* TiN in Fm-3m, Mn migration by the vacancy mechanism, on N's site, paired with a vacancy of N: optB86b-vdW on r²SCAN geometries (remark: not checked against measurements) impurity–vacancy binding energy (positive if attractive) 0.24 eV
* a-InGaZnO4 surface, OH coverage 6.9 nm⁻², reaction O-In(NMe2)2* + H2O → O-In(NMe2)(OH)* + HNMe2 (co-reactant's ligand exchange; following O-H* + In(NMe2)3 → O-In(NMe2)2* + HNMe2; the grafted In is bonded to one O and one OH of the surface), A = 1.16 nm² per surface cell: HSE06-D3(BJ)//r²SCAN+rVV10 (remark: r2SCAN+rVV10 missed its lab check on barriers; a barrierless path may exist; one patch of a glass that a learned potential made) barrier height referenced to the adsorbed state 0.35 eV, transition-state energy relative to the separated reactants -0.31 eV, ΔE‡_rev (adsorbed products) 1.05 eV, overall activation energy, largest rise from any state to a later one, with desorption included 1.37 eV
* tungsten (W) in Im-3m, #229, relaxed (112)[-1-11] shear, constant hydrostatic P = 4 GPa, stress and strain measured from the pressurized state: DFT (PBEsol) shear stress based on instantaneous area at a shear strain γ of 1.4% 2.34 GPa, shear stress based on instantaneous area at a shear strain γ of 3.5% 5.78 GPa, shear stress based on instantaneous area at a shear strain γ of 7% 10.9 GPa, shear stress based on instantaneous area at a shear strain γ of 10.5% 15.1 GPa, shear stress based on instantaneous area at a shear strain γ of 14% 17.8 GPa, shear stress based on instantaneous area at a shear strain γ of 17.5% 18.9 GPa
* the gas-phase dissociation ZnCl(OPh)⁺ → Zn(OPh) + Cl⁺: ωB97M-V//ωB97X-D3(BJ) (remark: not checked against measurements) dissociation energy at 0 K 9.48 eV
* CuHf5Sb3 in P63/mcm, #193, crystal structure from r2SCAN: DFT (r2SCAN) Fermi velocity averaged over the Fermi surface 4.46 ×10⁵ m/s
* Cl atom loss from gaseous GeCl2(NH2)2 to form GeCl(NH2)2: B2GP-PLYP-D3(BJ)//ωB97X-D3(BJ) (remark: not checked against measurements) dissociation energy at 0 K 4.09 eV
* silicon (Si), substitutional iridium atom, charge state +1, free-carrier scattering neglected, defect concentration 1 × 10²⁰ cm⁻³, T = 300 K, RTA: PBEsol (partly with r²SCAN force constants) + T-matrix and Boltzmann transport (remark: the same calculation in r2SCAN missed its lab check on dopants that give free carriers; from a small supercell, whose images affect the defect strongly) phonon frequency at 50% thermal conductivity accumulation 3.0 THz, mean free path below which phonons carry 50% of the heat 97 nm
* single Ru adatom on W_1ML/Ru(0001) (pseudomorphic): RPBE (remark: the same calculation in r2SCAN+rVV10 missed its lab check on metal adatoms; the added element's arrangement is assumed) atomic adsorption energy with respect to the isolated atom (negative means binding) -6.075 eV
* N2O adsorbed at the a-Si3N4 surface with 4.3 nm⁻² NH2 and 4.3 nm⁻² NH, adsorbed as the whole molecule, 0.86 per square nanometre: r²SCAN+rVV10 (remark: one small patch, and a learned potential made the glass; the surface is metastable, as it has a lower form) E_def(surface) 0.02 eV, deformation energy of the adsorbate 0.00 eV, interaction term of the adsorption energy, with adsorbate and surface in their deformed geometries -0.41 eV, nonlocal dispersion contribution to the adsorption energy -0.18 eV, adsorption ΔZPE 0.02 eV, ω_max of the adsorbate (harmonic) 2351 1/cm
* α-cristobalite SiO2(101) surface with 4.9 single silanol groups per nm², surface O atom (bonded to Si, and to Hf of the adsorbate; level with the adsorbate-free surface's top heavy atom; one of 2 alike) beside the adsorbed product of the step O-H* + O-Hf(NEtMe)3* → (O)2Hf(NEtMe)2* + HNEtMe (earlier: Hf(NEtMe)4 binds at O-H and loses NEtMe as HNEtMe), 0.61 nm⁻² coverage: r²SCAN on r²SCAN+rVV10 geometries (remark: the product may have lower forms) O Bader charge (ground state) -1.46 e, Bader charge of O with the core hole (hole charge included) -0.83 e, initial-state ΔBE(O 1s) range across like atoms (max − min) 0.12 eV
* gas-phase dissociation Ru(CO)4(PMe3) → Ru(CO)3(PMe3) + CO: r²SCAN-D4//ωB97X-D3(BJ) (remark: not checked against measurements) dissociation energy at 0 K 1.66 eV
* unmodified Cu2O (111) surface, ordered monolayer of the carboxylic acid C9H18O2 (R-COOH → RCOO* + H*, R = octyl, H* on a surface anion), grafting density 4.84 molecules/nm², 3 per simulation cell: rev-vdW-DF2 (remark: this kind of calculation missed its lab check; a non-stoichiometric surface may be more stable; not every molecule is bonded to the surface; protons moved, so the layer isn't quite the equation's product; includes a rearrangement of the surface) ML thickness (top atom of uncoated substrate to top atom of film, leaving out H) 10.6 Å
* bare monoclinic ZrO2(001): HSE06 ΔSCF on r²SCAN+rVV10 geometries (remark: its lab check passed, but had no case like this; the surface is metastable, as it has a lower form; its calibration, in a metal, may not carry over) Zr 3d5/2 binding energy (interior line, about 5 Å deep, referenced to the vacuum level, calibrated to one measured line) 187.28 eV
* gas-phase reaction ZnH(OtBu) → Zn(OtBu) + H: a collision-limit estimate on ωB97M-V//PBE0-D3(BJ) (remark: not checked against measurements) upper-limit estimate of log10(k_∞ / s⁻¹) at T = 200 °C -21.3, upper-limit estimate of log10(k_∞ / s⁻¹) at T = 300 °C -14.7, upper-limit estimate of log10(k_∞ / s⁻¹) at T = 400 °C -10.1
* wurtzite Al0.67Sc0.33N with Ca on 8.33% of the cation sites and Hf on 8.33% of the cation sites, stress-free, one quasi-random Al24Sc16Hf4Ca4N48 cell, single domain: DFT (r2SCAN) (remark: the same calculation in r2SCAN+rVV10 missed its lab check; functionals disagree widely) d33,f (clamped film, along c) 19.54 pm/V
* GaAl7N8 in Cm, Sn on Ga's site, an ordered alloy, in the growth that favours it most, with chemical potentials relative to the elements of 0 eV for Sn and -0.27 eV for Ga: r²SCAN with HSE06 band edges (remark: not checked against measurements) charge-state +1 formation energy (E_F at the VB maximum) -0.67 eV, charge-state -1 formation energy (E_F at the VB maximum) 8.43 eV, charge-state -2 formation energy (E_F at the VB maximum) 14.21 eV, formation energy with the Fermi level at midgap 1.94 eV